First-principles data

Task: estimate the r2SCAN+rVV10//rev-vdW-DF2 result for CH2OH(ads) on Rh(211) precovered with cyclopentadienyl (Cp) groups at 1.7 per nm² (slab area 1.78 × 10⁻¹⁴ cm² per cell) (remark: the same calculation in rev-vdW-DF2 missed its lab check on clean surfaces; the search may have missed a lower arrangement of the layer; the slab's lower magnetic state isn't used).
Answer: E_f [CH4(g)/H2O(g)/H2(g) reference] 0.64 eV

Q: What does HISS give for a near-interface hydrogen interstitial in a-HfO2/ML-WS2 (5.6 Å into the amorphous HfO2 from interface 2, bonded to 1 O at charge +1, bonded to 3 Hf at charge -1, Fermi level at the VBM of monolayer WS2, against H2 molecules) (remark: one site in one model; its depth differs with its charge; not checked against measurements)?
A: The defect formation energy in charge state +1 is -2.29 eV.

Q: What does r2SCAN meta-GGA give for O interstitial (O_i) near the interface, o-Hf0.5Zr0.5O2(100) on a-Al2O3 (0.6 Å into the orthorhombic Hf0.5Zr0.5O2 from interface 1, bonded to 1 Hf + 1 O + 1 Zr at charge 0, bonded to 2 Al + 1 Hf + 1 Zr at charge -2, Fermi level at the VBM of orthorhombic Hf0.5Zr0.5O2, against O2 molecules) (remark: one site in one model; not checked against measurements)?
A: The defect formation energy in charge state 0 is 1.08 eV.

Task: estimate the DD-PBE0 result for O interstitial in an amorphous In-Zn mixed oxide (In:Zn = 2:1 by moles of metal) (site whose q = 0 relaxed structure is a peroxide, In–O distances 2.21 and 2.37 Å to one O and 2.18 and 2.18 Å to its partner, n-type limit with E_F at the CBM, ½O2 reservoir) (remark: a learned potential made the glass; not checked against measurements, and a related check on crystals missed; a single hole may be bound too weakly; one site in one model; includes a lasting rearrangement of the glass).
Answer: formation energy in charge state -1 0.57 eV

Q: What does rev-vdW-DF2 give for CH3CH2CH adsorbed on Al/Cu-terminated θ-CuAl2(101) (remark: this method missed its lab check)?
A: The formation energy relative to CH4(g) and H2(g) is 2.29 eV.

Q: What does DD-PBE0 give for interstitial H in amorphous In-Al oxide (In:Al = 2:1) (mean over sites, Fermi level at the conduction band minimum, against ½H2) (remark: a learned potential made the glass; not checked against measurements)?
A: The formation energy in charge state +1 is -0.19 eV and the q = -1 formation energy (hydride-only data for q = -1) is 0.52 eV.

Task: estimate the r2SCAN meta-GGA result for H_O in a-InWO (In:W = 14:1) (mean over sites, E_F = E_c, versus ½O2 and ½H2) (remark: a learned potential made the glass; not checked against measurements; single trapped electrons weren't searched, and may be lower in hybrids).
Answer: formation energy in charge state +1 2.72 eV

Task: estimate the optB88-vdW//rev-vdW-DF2 result for SiHI2 on silicon-terminated tetragonal WSi2(112) with a pre-existing CH3 coverage of 4.8 per nm² (slab area 1.24 × 10⁻¹⁴ cm² per cell) (remark: the same calculation in rev-vdW-DF2 missed its lab check on clean surfaces; the surface itself rearranges; the layer rearranges into a higher form than its reference, and a lower one may exist).
Answer: E_f [HI(g)/SiH4(g)/H2(g) reference] -1.67 eV

Q: What does HSE06 hybrid DFT give for a Si vacancy near the Si2N2O/Si(001) interface (in Si, d = 9.0 Å from interface 2, site CN = 4 (Si), E_F − E_V(Si) = 0, referenced to Si) (remark: one site in one model; the defect moves or rebonds away from this site; not checked against measurements)?
A: The defect formation energy in charge state -1 is 4.72 eV and the defect formation energy in charge state -2 is 5.65 eV.

Task: estimate the rev-vdW-DF2 result for SiH2Cl adsorbed on (100)-oriented, Co/Si-terminated CoSi after prior adsorption of 3.4 CO per nm² (slab area 1.17 × 10⁻¹⁴ cm² per cell) (remark: this method missed its lab check on clean surfaces).
Answer: E_f [SiH4(g)/HCl(g)/H2(g) reference] -2.34 eV and change in adsorption energy relative to the clean surface (positive = weaker binding) -0.06 eV

Q: What does DD-PBE0 give for oxygen vacancy (V_O) in amorphous indium silicon oxide with In:Si = 5:1 (mean over sites, E_F = E_c, versus ½O2) (remark: a learned potential made the glass; not checked against measurements; some of its traps are shallow in r2SCAN, and may ionise in a larger cell)?
A: The formation energy in charge state 0 is 3.83 eV.

Q: What does HISS give for an O vacancy near the interface of amorphous SiO2 on β-Ga2O3(-201) (5.8 Å into the amorphous SiO2 from interface 2, at a site bonded to 2 Si, Fermi level at the VBM of β-Ga2O3, against O2 molecules) (remark: one site in one model; not checked against measurements)?
A: The defect formation energy in charge state 0 is 6.45 eV.

Q: What does RPBE//rev-vdW-DF2 give for Al(CH3)2/Al3Ta(110) (Al termination, CH3O precoverage 8.6 nm⁻²) (slab area 1.4 × 10⁻¹⁴ cm² per cell) (remark: the same calculation in rev-vdW-DF2 missed its lab check on clean surfaces; the surface itself rearranges; the layer rearranges into a higher form than its reference, and a lower one may exist; an adsorbed state may be short-lived; the layer has a lower arrangement that the search missed)?
A: The ΔE_f (vs. Al(s), CH4(g), H2(g)) is 1.55 eV.

Task: estimate the r2SCAN+rVV10//rev-vdW-DF2 result for adsorbed CH2 on the Si-terminated (111) surface of NiSi2 at a preadsorbed Si coverage of 15.6 atoms nm⁻² (slab area 1.15 × 10⁻¹⁴ cm² per cell) (remark: the same calculation in rev-vdW-DF2 missed its lab check on clean surfaces; the surface itself rearranges; an adsorbed state may be short-lived).
Answer: formation energy relative to CH4(g) and H2(g) 1.14 eV and change in adsorption energy relative to the clean surface (positive = weaker binding) 0.00 eV

Q: What does HISS give for an As vacancy near the interface of pseudomorphic Al0.25Ga0.75As on GaAs(001) (0.7 Å into the GaAs from interface 1, at a site bonded to 4 Ga, Fermi level at the VBM of GaAs, against grey As) (remark: one site in one model; the defect moves or rebonds away from this site; not converged with the cell's size; not checked against measurements)?
A: The defect formation energy in charge state -2 is 6.54 eV and the defect formation energy in charge state -3 is 7.36 eV.

Q: What does RPBE//rev-vdW-DF2 give for Al(CH3CH(CH2)CH3)2Cp adsorbed on Al/Cu-terminated η2-CuAl(001) (axes b < c < a) (remark: the same calculation in rev-vdW-DF2 missed its lab check; an adsorbate's ring lies on the surface, and has nearly left its metal)?
A: The energy of formation from gaseous Al(CH3CH(CH2)CH3)2Cp is 0.46 eV and the ΔE_f (vs. Al(s), CH4(g), H2(g)) is 13.31 eV.

Q: What does rev-vdW-DF2 give for CH2C(C)NCCHN adsorbed on Co/Si-terminated CoSi2(110) (remark: this method missed its lab check)?
A: The E_f [CH4(g)/NH3(g)/H2(g) reference] is 7.53 eV.

Task: estimate the HISS result for near-interface H interstitial in HfO2/Ge(001) (5.3 Å into the Ge from interface 2, the lower (001) face of Ge against HfO2, bonded to 2 Ge at charge +1, bonded to 1 Ge at charge -1, Fermi level at the VBM of Ge, against H2 molecules) (remark: one site in one model; its depth differs with its charge; not checked against measurements).
Answer: defect formation energy in charge state +1 0.86 eV

Q: What does rev-vdW-DF2 give for CH3CH2CH2C adsorbed on Mo/Si-terminated tetragonal MoSi2(110) (remark: this method missed its lab check)?
A: The formation energy relative to CH4(g) and H2(g) is 1.90 eV.

Q: What does optB88-vdW//rev-vdW-DF2 give for CH3CH2O on ruthenium(0001) with a chd precoverage of 1.9 per nm² (1.59 nm² cell, chd: 1,3-cyclohexadiene) (remark: the same calculation in rev-vdW-DF2 missed its lab check on clean surfaces)?
A: The E_f [CH4(g)/H2O(g)/H2(g) reference] is 0.76 eV.

Q: What does optB88-vdW//rev-vdW-DF2 give for CH3C(CH)O/Pt(111) (remark: the same calculation in rev-vdW-DF2 missed its lab check)?
A: The E_f [CH4(g)/H2O(g)/H2(g) reference] is 2.68 eV.

Task: estimate the HISS result for O interstitial near the amorphous HfO2/amorphous Al2O3 interface (a-Al2O3, 0.9 Å from interface 2, 2 O (q = +2) or 2 Al + 2 Hf (q = -2) neighbors, E_F at a-HfO2 VBM, chemical potential from the O2 molecule) (remark: one site in one model; the defect moves or rebonds away from this site; not converged with the cell's size; not checked against measurements).
Answer: defect formation energy in charge state 0 1.05 eV and defect formation energy in charge state -2 5.35 eV

Q: What does rev-vdW-DF2 give for SiF2N(CH3)2 adsorbed on Si/Ti-terminated C54-TiSi2(131) (axes a < b < c) (remark: this method missed its lab check)?
A: The formation energy with respect to gaseous CH4, NH3, SiH4, HF and H2 is -3.18 eV.

Q: What does RPBE//rev-vdW-DF2 give for atomic H adsorbed on Al/Ni-terminated NiAl(110) precovered with 8.5 H per nm² (1.64 nm² cell) (remark: the same calculation in rev-vdW-DF2 missed its lab check on clean surfaces)?
A: The formation energy referenced to gas-phase H2 is 0.15 eV.

Task: estimate the r2SCAN+rVV10//rev-vdW-DF2 result for HCO/Ir(100) (remark: the same calculation in rev-vdW-DF2 missed its lab check).
Answer: E_f [CH4(g)/H2O(g)/H2(g) reference] 0.75 eV

Task: estimate the r2SCAN+rVV10//rev-vdW-DF2 result for HCO on N(CH3)2-precovered Mo(321) (3.6 N(CH3)2/nm²) (slab area 1.11 × 10⁻¹⁴ cm² per cell) (remark: the same calculation in rev-vdW-DF2 missed its lab check on clean surfaces).
Answer: E_f [CH4(g)/H2O(g)/H2(g) reference] 0.35 eV and change in adsorption energy relative to the clean surface (positive = weaker binding) 0.14 eV

Task: estimate the HISS result for near-interface C interstitial in the nitrided SiO2/4H-SiC(11-20) stack (2.3 Å into the 4H-SiC from interface 2, bonded to 1 C + 1 N + 1 Si at charge +2, bonded to 4 Si at charge -1, Fermi level at the VBM of 4H-SiC, against graphite) (remark: one site in one model; the defect moves or rebonds away from this site; its depth differs with its charge; not checked against measurements).
Answer: defect formation energy in charge state -1 7.79 eV

Task: estimate the HISS result for missing O atom near the interface of an Al2O3 film on Si(001) (0.5 Å into the amorphous Al2O3 from interface 2, the lower (001) face of Si against Al2O3, at a site bonded to 1 Al + 1 Si, Fermi level at the VBM of Si, against O2 molecules) (remark: one site in one model; not checked against measurements).
Answer: defect formation energy in charge state 0 5.19 eV

Task: estimate the HISS result for an In vacancy near the Al2O3/InP(001) interface with In termination (6.5 Å into the InP from interface 1, the upper cation-terminated (001) face of InP against Al2O3, at a site bonded to 4 P, Fermi level at the VBM of InP, against tetragonal In) (remark: one site in one model; the defect moves or rebonds away from this site; a hybrid's energy for a metal is a doubtful reference; not checked against measurements).
Answer: defect formation energy in charge state 0 4.34 eV and defect formation energy in charge state -1 5.93 eV

Q: What does r2SCAN+rVV10//rev-vdW-DF2 give for Rh(CO) adsorbed on the Si-terminated (011) surface of MnP-type RhSi (axes b < a < c) with 2.5 Cl per nm² adsorbed beforehand (slab area 1.58 × 10⁻¹⁴ cm² per cell) (remark: the same calculation in rev-vdW-DF2 missed its lab check on clean surfaces)?
A: The ΔE_f [Rh(s), CH4(g), H2O(g), H2(g) reference] is 1.45 eV and the change in adsorption energy relative to the clean surface (positive = weaker binding) is -0.09 eV.

Task: estimate the r2SCAN+rVV10//rev-vdW-DF2 result for atomic H adsorbed on Ru/Si-terminated CsCl-type RuSi(110) precovered with 3.1 PF3 per nm² (slab area 0.97 × 10⁻¹⁴ cm² per cell) (remark: the same calculation in rev-vdW-DF2 missed its lab check on clean surfaces).
Answer: formation energy referenced to gas-phase H2 -0.32 eV and change in adsorption energy relative to the clean surface (positive = weaker binding) -0.04 eV

Task: estimate the RPBE//rev-vdW-DF2 result for atomic Rh adsorbed on Al/Rh-terminated RhAl(110) precovered with 3.0 Cl per nm² (slab area 1.01 × 10⁻¹⁴ cm² per cell) (remark: the same calculation in rev-vdW-DF2 missed its lab check on clean surfaces).
Answer: ΔE_f (reference: Rh(s)) 0.83 eV and change in adsorption energy relative to the clean surface (positive = weaker binding) 0.07 eV